DFT results

crystal & system & method & remark & lower end of the estimated range of log10 of the TiN(100) versus SiO$_2$ uptake-rate ratio at 150 °C & lower end of the estimated range of log10 of the TiN(100) versus SiO$_2$ uptake-rate ratio at 250 °C & lower end of the estimated range of log10 of the TiN(100) versus SiO$_2$ uptake-rate ratio at 350 °C & upper-bound log10 uptake-rate ratio TiN(100)/SiO$_2$ at 150 °C & upper-bound log10 uptake-rate ratio TiN(100)/SiO$_2$ at 250 °C & upper-bound log10 uptake-rate ratio TiN(100)/SiO$_2$ at 350 °C \\
\hline
bare TiN(100) versus amorphous SiO$_2$ with 4.1 OH per nm² & initial uptake of Mo(C6H6)2 after the inhibitor butanethiol (100 Pa; a layer with a one-molecule gap in each cell wherever it stays), precursor pressure of 10 Pa & transition-state theory on optB88-vdW//r²SCAN+rVV10 (no better than guessing on published processes) & r2SCAN+rVV10 missed its lab check on sticking probabilities; first steps on ideal surfaces, not a film's selectivity; one patch of a glass that a learned potential made; the limits are for a further step that takes 1 s or no time; the slab has a lower form; this approach missed its lab check on selectivity; uptake on SiO2 may be too low; uptake on TiN(100) is rough & -38.1 & -31.2 & -26.2 & -34.7 & -25.5 & -19.1 \\